DFT results

Compound, Space group, Case, Method, Result, observed
InAlN₂, "P3m1, trigonal", (112̄0) in-plane biaxial strain of +1%, HSE06, calculated minimum direct band gap 1.952 eV, "Al0.5In0.5N (alloy, wurtzite, P63mc): optical gap 2.56 eV (film, sputtered on sapphire, degenerate n-type 10^20-10^21 cm-3, Burstein-Moss shifted)"
CrReFeAl, "Pmmm, orthorhombic", -, AM05, electronic density of states near the Fermi level (within about 0.4 eV) 1.015 states/eV per atom, -
ZnTa2Se6, P42/mnm, -, r2SCAN, heat of formation -0.63 eV/atom, -
SrPtWO₆, "P312, trigonal", cell parameters taken from BaPtWO₆, r2SCAN, mean nearest-neighbor separation 2.029 Å; mean distance between the strontium site and the 6 closest atoms 2.660 Å, -